First-principles data

When Zn diffusion along the Σ9 (221)[1-10] symmetric tilt grain boundary in fcc Al is calculated with r²SCAN (remark: this method missed its lab check), the migration energy of the Zn–vacancy pair on Al sites along [1-10] is 0.39 eV, the migration energy of the Zn–vacancy pair on Al sites along [11-4] is 0.50 eV, the E_m(Zn_i) along [1-10], interstitial or interstitialcy is 0.47 eV and the E_m(Zn_i) along [11-4], interstitial or interstitialcy is 1.01 eV.